Compound & System & Functional & Remark & Result \\
\hline
low-density non-crystalline InGaZnO$_4$ (mass density 5.53 g/cm³) & O atom (neighbours Ga at 1.85 Å (which has 4 O), In at 2.07 Å (4 O), In at 2.16 Å (5 O); 2.84 Å from the defect) at an O vacancy (charge +2; the missing O was bonded to 1 In, 1 Ga and 1 Zn; nearest metals Ga at 1.8 Å, Zn at 1.8 Å, In at 2.2 Å, Zn at 2.8 Å and Zn at 3.3 Å), broadening width 1 eV, energies corrected to reproduce the experimental peak in ZnO & r²SCAN with a full core hole & such values missed their lab check; a learned potential made the glass & oxygen K-edge XAS onset (0.25 Mb cross-section threshold) 531.25 eV; O K-edge XAS intensity-weighted average energy (IWAE, 528–548 eV) 538.59 eV; O K-edge XAS peak position (1st of 4 peaks) 532.9 eV; energy of the 2nd of 4 peaks in the O K-edge XANES 537.8 eV; photon energy at the 3rd of 4 O K-edge absorption maxima 540.6 eV; location of the 4th of 4 maxima in the O K-edge absorption cross-section 544.5 eV \\
a-InGaO (In:Ga = 1:1) & O atom (neighbours Ga at 1.89 Å (which has 4 O), Ga at 1.91 Å (4 O), In at 2.40 Å (5 O)), quenched configuration 1, free of defects, after an energy-lowering rearrangement, broadening width 1 eV, measured ZnO peak used as the energy calibration standard & r²SCAN with half a core hole & such values missed their lab check; a learned potential made the glass & oxygen K-edge XAS onset (0.25 Mb cross-section threshold) 531.98 eV; O K-edge XAS intensity-weighted average energy (IWAE, 528–548 eV) 538.73 eV; O K-edge XAS peak position (1st of 3 peaks) 534.6 eV; energy of the 2nd of 3 peaks in the O K-edge XANES 536.6 eV; photon energy at the 3rd of 3 O K-edge absorption maxima 539.3 eV \\
amorphous multicomponent oxide with In, Ga and Zn cations in a mole ratio of 5:1:3 & O atom (neighbours Zn at 1.94 Å (which has 4 O), In at 2.19 Å (6 O), In at 2.22 Å (6 O), In at 2.22 Å (6 O)), quenched, defect-free, sample ID 3, 1 eV broadening applied, energy calibrant: measured ZnO peak & r²SCAN with half a core hole & such values missed their lab check; a learned potential made the glass & oxygen K-edge XAS onset (0.25 Mb cross-section threshold) 531.40 eV; O K-edge XAS intensity-weighted average energy (IWAE, 528–548 eV) 538.68 eV; O K-edge XAS peak position (1st of 3 peaks) 533.5 eV; energy of the 2nd of 3 peaks in the O K-edge XANES 536.4 eV; photon energy at the 3rd of 3 O K-edge absorption maxima 538.9 eV \\
amorphous multicomponent oxide with In, Ga and Zn cations in a mole ratio of 4:1:1 & O atom (neighbours Ga at 1.85 Å (which has 4 O), In at 2.15 Å (6 O), In at 2.20 Å (5 O), In at 2.54 Å (6 O)), quenched, defect-free, sample ID 1, 1 eV broadening applied, energy calibrant: measured ZnO peak & LAK with a full core hole on r²SCAN geometries & such values missed their lab check; a learned potential made the glass & oxygen K-edge XAS onset (0.25 Mb cross-section threshold) 531.74 eV; O K-edge XAS intensity-weighted average energy (IWAE, 528–548 eV) 538.36 eV; O K-edge XAS peak position (1st of 2 peaks) 533.4 eV; energy of the 2nd of 2 peaks in the O K-edge XANES 538.6 eV \\
amorphous multicomponent oxide with In, Ga and Zn cations in a mole ratio of 2:1:2 & O atom (neighbours Ga at 1.86 Å (which has 4 O), Zn at 1.88 Å (4 O), In at 2.10 Å (5 O)), quenched, defect-free, sample ID 2, 1 eV broadening applied, energy calibrant: measured ZnO peak & r²SCAN with half a core hole & such values missed their lab check; a learned potential made the glass & oxygen K-edge XAS onset (0.25 Mb cross-section threshold) 532.39 eV; O K-edge XAS intensity-weighted average energy (IWAE, 528–548 eV) 538.85 eV; O K-edge XAS peak position (1st of 3 peaks) 535.0 eV; energy of the 2nd of 3 peaks in the O K-edge XANES 537.4 eV; photon energy at the 3rd of 3 O K-edge absorption maxima 547.2 eV \\
a-InZnO (In:Zn = 1:1) & O atom (neighbours Zn at 1.95 Å (which has 4 O), Zn at 2.04 Å (4 O), In at 2.21 Å (5 O), In at 2.23 Å (6 O)), quenched, defect-free, sample ID 3, 1 eV broadening applied, energy calibrant: measured ZnO peak & r²SCAN with a full core hole & such values missed their lab check; a learned potential made the glass & oxygen K-edge XAS onset (0.25 Mb cross-section threshold) 531.87 eV; O K-edge XAS intensity-weighted average energy (IWAE, 528–548 eV) 538.39 eV; O K-edge XAS peak position (1st of 4 peaks) 533.7 eV; energy of the 2nd of 4 peaks in the O K-edge XANES 536.2 eV; photon energy at the 3rd of 4 O K-edge absorption maxima 537.5 eV; location of the 4th of 4 maxima in the O K-edge absorption cross-section 546.5 eV \\
amorphous multicomponent oxide with In, Ga and Zn cations in a mole ratio of 2:1:1 & O atom (neighbours Ga at 1.82 Å (which has 4 O), Zn at 1.88 Å (4 O), Zn at 2.01 Å (4 O), Ga at 2.22 Å (5 O); 3.53 Å from the defect) at an O vacancy (charge +2; the missing O was bonded to 2 In and 2 Zn; nearest metals Zn at 1.8 Å, Zn at 2.1 Å, In at 2.3 Å, In at 2.7 Å and Ga at 3.3 Å), broadening width 1 eV, energies corrected to reproduce the experimental peak in ZnO & r²SCAN with a full core hole & such values missed their lab check; a learned potential made the glass; includes a lasting rearrangement of the glass & oxygen K-edge XAS onset (0.25 Mb cross-section threshold) 532.82 eV; O K-edge XAS intensity-weighted average energy (IWAE, 528–548 eV) 538.85 eV; O K-edge XAS peak position (1st of 3 peaks) 535.7 eV; energy of the 2nd of 3 peaks in the O K-edge XANES 537.3 eV; photon energy at the 3rd of 3 O K-edge absorption maxima 544.5 eV \\
a-InGaO (In:Ga = 3:1) & O atom (neighbours Ga at 1.92 Å (which has 5 O), Ga at 1.95 Å (5 O), In at 2.11 Å (5 O)), quenched, defect-free, sample ID 1, 1 eV broadening applied, energy calibrant: measured ZnO peak & r²SCAN with half a core hole & such values missed their lab check; a learned potential made the glass & oxygen K-edge XAS onset (0.25 Mb cross-section threshold) 531.52 eV; O K-edge XAS intensity-weighted average energy (IWAE, 528–548 eV) 539.15 eV; O K-edge XAS peak position (1st of 3 peaks) 534.5 eV; energy of the 2nd of 3 peaks in the O K-edge XANES 537.4 eV; photon energy at the 3rd of 3 O K-edge absorption maxima 540.4 eV \\